We ran PBEsol on rescaled r2SCAN geometries on decohesion at a (111) layer of palladium atoms substituting for copper in cubic Cu (space group Fm-3m) (1 Pd per 4 primitive in-plane unit cells (planar density 4.52 × 10¹⁴ cm⁻²), electrically neutral cell, fracture plane between layers initially 2.06 Å apart) (remark: not checked against measurements) and found that its relaxed cleavage energy (sum over both faces) is 3.22 J m⁻².